Computed values

| Compound | Case | Method | Remark | E_ads of the molecule (negative = bound) [eV] |
|---|---|---|---|---|
| model SiOCH: methylated a-SiO₂, 2.8 Si-CH₃ nm⁻², 1.4 OH nm⁻² | 1,2,4-triazole adsorbed, surface cell area 1.45 nm² | rev-vdW-DF2//r²SCAN+rVV10 | not checked against measurements; one patch of a glass that a learned potential made; the slab may have a lower form | -0.95 |
| model native oxide of Cu: Cu₂O(100), bridging OH coverage 5.6 per nm² | H2O adsorbed on a full inhibitor layer of (dimethylamino)trimethylsilane (bound by SiMe3(NMe2) + H* → SiC3H9* + C2H7N; 2.8 per nm²), surface cell area 1.43 nm² | HSE06-D3(BJ)//r²SCAN+rVV10 | r2SCAN+rVV10 missed its lab check on layers' densities and losses | -0.07 |
| amorphous TiO2 with 4.1 OH per nm² | MoO2Cl2 adsorbed on a full inhibitor layer of butylphosphonic acid (bound by BuPO3H2 + OH* → PC4H10O3* + H2O; 3.4 per nm²), less one molecule per cell,, 1.46 nm² cell | optB88-vdW//r²SCAN+rVV10 | not checked against measurements; one patch of a glass that a learned potential made; the reference layer relaxed to a lower form | -0.90 |
| pristine Ru(0001) | MoO2Cl2 adsorbed on a full inhibitor layer of (dimethylamino)trimethylsilane (bound by SiMe3(NMe2) → SiC5H14N* + ½ H2; 1.9 per nm²), surface cell area 1.57 nm² | r²SCAN+rVV10 | not checked against measurements; it binds more strongly between the inhibitors | -1.32 |
| bare Cu(111) | HfCl4 adsorbed on a full inhibitor layer of 3-hexyne (bound by hexyne → C6H9* + ½ H2; 2.7 per nm²), less one molecule per cell,, 1.48 nm² cell | rev-vdW-DF2//r²SCAN+rVV10 | not checked against measurements | -1.01 |
| a-Al₂O₃ (7.2 OH/nm²) | trimethylaluminium adsorbed on a full inhibitor layer of acetic acid (bound by AcOH + OH* → C2H3O2* + H2O; 5.4 per nm²), surface cell area 1.11 nm² | rev-vdW-DF2//r²SCAN+rVV10 | not checked against measurements; one patch of a glass that a learned potential made; the reference layer relaxed to a lower form; the slab has a lower form | -1.13 |
| pristine W(110) | methoxo(methyl)bis(methylcyclopentadienyl)hafnium adsorbed on a full inhibitor layer of trimethoxy(propyl)silane (bound by Si(nPr)(OMe)3 → SiC5H13O2* + CH2O* + ½ H2; 2.0 per nm²), surface cell area 1.48 nm² | optB88-vdW//r²SCAN+rVV10 | not checked against measurements | -1.39 |
| clean TiN(100) surface | MoO2Br2 adsorbed on a full inhibitor layer of bis(dimethylamino)dimethylsilane (bound by SiMe2(NMe2)2 → SiC4H12N* + C2H6N*; 1.1 per nm²), surface cell area 1.78 nm² | optB88-vdW//r²SCAN+rVV10 | not checked against measurements | -3.66 |
| pristine Co(0001) | bis(cyclopentadienyl)cobalt adsorbed on a full inhibitor layer of aniline (bound by aniline → C6H6N* + ½ H2; 2.0 per nm²), surface cell area 1.47 nm² | rev-vdW-DF2//r²SCAN+rVV10 | not checked against measurements; its electronic state is in doubt; the inhibitors move aside, over an unknown barrier | -0.93 |
| amorphous Si₃N₄ film surface with NH₂ and NH site densities of 4.3 and 4.3 nm⁻², respectively | bis(ethylcyclopentadienyl)ruthenium adsorbed on a full inhibitor layer of 1,2,4-triazole (bound by triazole + NH2* → C2H2N3* + NH3; 3.4 per nm²), less one molecule per cell,, surface cell area 1.16 nm² | rev-vdW-DF2//r²SCAN+rVV10 | not checked against measurements; one patch of a glass that a learned potential made; the slab has a lower form | -0.96 |
| pristine Mo(110) | NH3 adsorbed, surface cell area 1.12 nm² | rev-vdW-DF2//r²SCAN+rVV10 | this method missed its lab check on desorption | -1.12 |
| amorphous MoO₃ with 4.1 OH/nm² (model of the native oxide on Mo) | MoCl5 adsorbed on a full inhibitor layer of 3-hexyne (bound by hexyne + H* → C6H11*; 2.7 per nm²), less one molecule per cell,, surface cell area 1.46 nm² | rev-vdW-DF2//r²SCAN+rVV10 | not checked against measurements; one patch of a glass that a learned potential made | -0.73 |
| H-capped silicon (100)-(2×1) surface, one H on each atom of the dimers | tricarbonyl(2,3-dimethylbutadiene)ruthenium adsorbed, surface cell area 1.18 nm² | HSE06-D3(BJ)//r²SCAN+rVV10 | not checked against measurements | -0.68 |
| disordered RuO2 layer on Ru(0001), with 3.8 OH per nm² (a model of ruthenium's native oxide) | aniline adsorbed, 1.57 nm² cell | rev-vdW-DF2//r²SCAN+rVV10 | not checked against measurements; its electronic state is in doubt; one patch of a glass that a learned potential made | -1.52 |
| a-HfO₂ (6.7 OH/nm²) | dichlorobis(cyclopentadienyl)hafnium adsorbed on a full inhibitor layer of bis(dimethylamino)dimethylsilane (bound by SiMe2(NMe2)2 + H* → SiC4H12N* + C2H7N; 1.7 per nm²), less one molecule per cell,, surface cell area 1.19 nm² | r²SCAN+rVV10 | not checked against measurements; one patch of a glass that a learned potential made | -1.31 |
| pristine Pt(111) | tetrakis(dimethylamido)hafnium adsorbed on a full inhibitor layer of (dimethylamino)trimethylsilane (bound by SiMe3(NMe2) → SiC5H14N* + ½ H2; 1.8 per nm²), surface cell area 1.67 nm² | optB88-vdW//r²SCAN+rVV10 | not checked against measurements | -0.95 |